crystal & space group & system & theory & workfunction [eV] \\
\hline
Nb4GeC2Sb(11-20) surface & P-6m2, No. 187 & 4.9 Å thin film & r2SCAN+SOC & 4.03 \\